Simulation summary

The reaction O-H* + hexyne → O-(hexyne·H)* (hexyne = 3-hexyne) on amorphous WO3 with 4.1 OH per nm² (a model of tungsten's native oxide) (1.46 nm² cell) was studied in rev-vdW-DF2//r²SCAN+rVV10 (remark: r2SCAN+rVV10 missed its lab check on barriers; one patch of a glass that a learned potential made), where its activation barrier (from the adsorbed state) equals 0.99 eV and its transition-state energy (relative to the separated reactants) equals 0.16 eV.
wurtzite GaN containing 25 at.% yttrium relative to total cations (stress-free, one quasi-random Ga36Y12N48 cell, uniform polarization reversal through the layered hexagonal structure) was studied in LDA (remark: not checked against measurements), where its switching barrier equals 294.0 meV per formula unit and its energy of the reversed state relative to the start, with the dopants left in place equals 9.2 meV per formula unit.